Crystal; Symmetry; Case; Functional; Remark; ⁴⁵Sc quadrupolar coupling constant C_Q [MHz]
wurtzite GaN; P63mc; Li on Ga's site next to Sc on Ga's site, charge -1, spin 1/2, about C1 symmetry, nucleus: Sc with 4 N at 1.99 to 2.11 Å, part of the defect, 4.65 Å from the atom with the most spin; PBEsol on HSE06 geometries; "not checked against measurements; the sign means little, as η is near 1"; 13.2